Computed values

## Fe4PdNi7 [P-1], neutral Pd-on-Fe antisite (next to 3 Fe, 8 Ni and 1 Pd), 24-atom cell
hybrid DFT (HSE06) results
density of states within about 0.4 eV of the Fermi level: 0.293 states/eV per atom
spin polarisation near the Fermi level: -31.50 %
net spin moment of the cell: 35.03 μB
largest spin moment on one atom: 3.424 μB

## Ti₅MnRh₆ [P2/m, #10]
DFT-PBEsol results
density of states within about 0.4 eV of the Fermi level: 0.925 states/eV per atom
spin polarisation near the Fermi level: -11.79 %
largest spin moment on one atom: 3.533 μB

## Sr₂MnPt₃Si₄ [C222, #21]
HSEsol results
density of states within about 0.4 eV of the Fermi level: 0.344 states/eV per atom
spin polarisation near the Fermi level: 5.32 %
largest spin moment on one atom: 4.064 μB

## ThCr2Si2-type SrCo₂Si₂ [I4/mmm, #139], neutral Va_Co, 25-atom supercell
hybrid DFT (HSE06) results
density of states within about 0.4 eV of the Fermi level: 0.246 states/eV per atom

## ordered Cu₄Si₀.₅Ge₀.₅ [P4/m, #83]
HSEsol results
density of states within about 0.4 eV of the Fermi level: 0.189 states/eV per atom
highest zone-centre vibration of the computed cell: 285.9 cm⁻¹
energy of mixing from Cu4Ge and Cu4Si in the C2/m structure: 0.868 meV/atom

## TaNbW2Co6Ni6 [Imm2]
SG4 results
density of states within about 0.4 eV of the Fermi level: 0.711 states/eV per atom

## CaZn [R3̄m, #166]
r2SCAN+rVV10 results
density of states within about 0.4 eV of the Fermi level: 0.690 states/eV per atom

## Zr3AlC2 MAX phase [P63/mmc], P substituting for C, 1 in 12
HSE12s results
density of states within about 0.4 eV of the Fermi level: 0.231 states/eV per atom

## Pt₂Al₃ [P3̄m1, #164], Na_Pt, sublattice concentration 1/18
rev-vdW-DF2 results
density of states within about 0.4 eV of the Fermi level: 0.205 states/eV per atom

## MgTi₅Ni₆ [C2/m, #12], neutral Va_Ti (site 2 of 3), 24-atom supercell
DFT (LDA) results
density of states within about 0.4 eV of the Fermi level: 0.999 states/eV per atom

## Ca4Ag2InGa [R-3m], Zn substituting for Ga, 1 in 4
DFT (r2SCAN) results
density of states within about 0.4 eV of the Fermi level: 0.592 states/eV per atom

## Zr₃Nb₂Sn₃ [P6₃/mcm, #193], neutral Va_Sn, 32-atom supercell
DFT (r2SCAN) results
density of states within about 0.4 eV of the Fermi level: 0.662 states/eV per atom